1. Sc4ZnS2 in P21/m, P dopant on a S site, 1-in-8 replacement: r2SCAN+D3(BJ)-ATM DOS within ~0.4 eV of EF 0.597 states/eV per atom
2. PtCoO2 in R-3m, Ca substituting for Pt, 14.3% Ca: mBEEF DOS within ~0.4 eV of EF 0.131 states/eV per atom
3. LaCu6In6 in C2/m, Pb dopant on an In site (site 2 of 3), 1-in-12 replacement: r2SCAN+rVV10 DOS within ~0.4 eV of EF 0.271 states/eV per atom
4. Ba2S in P4/nmm, Se substituting for S, 1 in 8: WC DOS within ~0.4 eV of EF 0.646 states/eV per atom
5. Sr2IrCoSi2 in P-4m2, Fe dopant on an Ir site, 1-in-4 replacement: AM05 DOS within ~0.4 eV of EF 0.595 states/eV per atom
6. D022 NbAl3 in I4/mmm, Sc dopant on a Nb site, x_Sc = 20%: r2SCAN DOS within ~0.4 eV of EF 0.277 states/eV per atom
7. L21 FeCo2Ge, Pb dopant on a Ge site, x_Pb = 25%: r2SCAN DOS within ~0.4 eV of EF 0.309 states/eV per atom, total spin magnetic moment of the cell 24 Bohr magnetons, largest atomic spin magnetic moment 3.144 Bohr magnetons
8. laitakarite (Bi4Se2S), neutral interstitial B, 28-atom host supercell: r2SCAN DOS within ~0.4 eV of EF 0.270 states/eV per atom
9. Pt9CuZn2 in P4/mmm: rev-vdW-DF2 DOS within ~0.4 eV of EF 0.781 states/eV per atom
10. CaPd4In2Sn in R-3m, neutral Ca antisite on the In site, 32-atom host supercell: HSE12s DOS within ~0.4 eV of EF 0.271 states/eV per atom
11. Hf3TaNb3C7 in Cm, neutral Hf vacancy (site 3 of 3), 42-atom cell: rVV10 DOS within ~0.4 eV of EF 0.265 states/eV per atom
12. Ca2Pt4GaSi3 in P-4m2, neutral Pt-on-Si antisite (5-fold site), 40-atom cell: PBEsol DOS within ~0.4 eV of EF 0.487 states/eV per atom
13. V4Nb2MoWTe16 in Amm2: rVV10 DOS within ~0.4 eV of EF 0.544 states/eV per atom, spin polarization around the Fermi energy -5.94 %, ω_max(Γ) of the simulation cell 272.7 cm-1, largest atomic spin magnetic moment 1.036 Bohr magnetons, energy relative to the composition-weighted average of V2NbMoTe8 and V2NbWTe8 in their Pmm2 forms -0.805 meV/atom
14. Ca3RhZn3 in P-1: r2SCAN DOS within ~0.4 eV of EF 0.563 states/eV per atom
15. Ta7VC8 in P-1: v2-sregTM DOS within ~0.4 eV of EF 0.351 states/eV per atom
16. La5Ir2Sb in Fmmm, Bi dopant on a Sb site, 1-in-4 replacement: HSE06 DOS within ~0.4 eV of EF 0.727 states/eV per atom
17. La4SbSe3 in Pmmm, S substituting for Se (site 2 of 2), 1 in 12: LDA DOS within ~0.4 eV of EF 0.501 states/eV per atom
18. HfTi4Al2C3 in R3m, Zr dopant on a Hf site, 1-in-4 replacement: r2SCAN DOS within ~0.4 eV of EF 0.323 states/eV per atom
19. BaInTeO6 in P312, neutral missing O atom, 27-atom host supercell: HSE06 DOS within ~0.4 eV of EF 0.478 states/eV per atom
20. Mg3Ga in Pmmn, Sn dopant on a Ga site, 1-in-8 replacement: PBEsol DOS within ~0.4 eV of EF 0.423 states/eV per atom
21. TcF2Cl2 in Cmmm, neutral Cl antisite on the Tc site, 30-atom host supercell: HSE06 DOS within ~0.4 eV of EF 0.463 states/eV per atom
22. TaVGe in Pnma, Zr dopant on a vanadium site, x_Zr = 12.5%: PBEsol DOS within ~0.4 eV of EF 0.452 states/eV per atom
23. Mg2Ag5Cu in Pbam, Au substituting for Mg, 1 in 8: r2SCAN DOS within ~0.4 eV of EF 0.268 states/eV per atom
24. Ta2Nb5 in C2/m, neutral missing Nb atom (next to 5 Nb and 3 Ta), 28-atom host supercell: mBEEF DOS within ~0.4 eV of EF 1.261 states/eV per atom
25. In2AlGa3N2As4 in P1: r2SCAN DOS within ~0.4 eV of EF 0.064 states/eV per atom
26. TiS2, Ta dopant on a Ti site in a sheet, x_Ta = 6.25%: GFN1-xTB (tight binding) DOS within ~0.4 eV of EF 1.577 states/eV per atom
27. Co2AlSi2 in P-3m1, Na dopant on a Si site, x_Na = 8.33%: TM DOS within ~0.4 eV of EF 0.486 states/eV per atom
28. V4GaPb in P4/mmm: rSCAN DOS within ~0.4 eV of EF 0.708 states/eV per atom
29. BaAg3In in I4mm: PBEsol DOS within ~0.4 eV of EF 0.482 states/eV per atom
30. ZrTiPt2Si2 in Pmc21, Zn dopant on a Pt site (next to 2 Pt, 4 Si, 4 Ti and 2 Zr), 1-in-8 replacement: HSE06 DOS within ~0.4 eV of EF 0.295 states/eV per atom
31. HfMoSb in I4/mmm, neutral Mo-on-Hf antisite, 30-atom cell: PBEsol DOS within ~0.4 eV of EF 0.479 states/eV per atom
32. Rh2NiSn in Fm-3m, Cu substituting for Ni, 1 in 8: r2SCAN (remark: doubtful: the cells may be in different spin or electronic states, so their differences needn't come from the stated change) DOS within ~0.4 eV of EF 0.693 states/eV per atom, spin polarization around the Fermi energy -58.61 %, total spin magnetic moment of the cell 9.529 Bohr magnetons